At the DFT-r2SCAN level, Li₂Au₅Cd (space group #139) shows a CIELAB lightness L* of 87, a CIELAB a* of 7, a colour coordinate b* of 10 and a C*_ab of 12.
At the DFT-r2SCAN level, Mg₇Ga₄ (space group #187) shows a CIELAB lightness L* of 90, a CIELAB a* of -3, a colour coordinate b* of 0.00 and a C*_ab of 3.
According to DFT-r2SCAN, LaPdP (space group P63/mmc) has a CIELAB lightness L* of 73, a CIELAB a* of 1, a colour coordinate b* of 9 and a C*_ab of 9.
According to DFT-r2SCAN, Sc5HfAs6 (space group C2/m) has a CIELAB lightness L* of 71, a CIELAB a* of -1, a colour coordinate b* of 1 and a C*_ab of 2.
According to DFT-r2SCAN, CaCu₆Au₆ (space group #71) has a CIELAB lightness L* of 83, a CIELAB a* of 3, a colour coordinate b* of 9 and a C*_ab of 10.
According to DFT-r2SCAN, La₄ScMg₃ (space group #123) has a CIELAB lightness L* of 81, a CIELAB a* of 2, a colour coordinate b* of 2 and a C*_ab of 3.
At the DFT-r2SCAN level, Ba₂Au₃AlSn₄ (space group #115) shows a CIELAB lightness L* of 78, a CIELAB a* of 0.00, a colour coordinate b* of 1 and a C*_ab of 2.
At the DFT-r2SCAN level, Sr₂Au₆GaSi (space group #166) shows a CIELAB lightness L* of 82, a CIELAB a* of 0.00, a colour coordinate b* of 8 and a C*_ab of 8.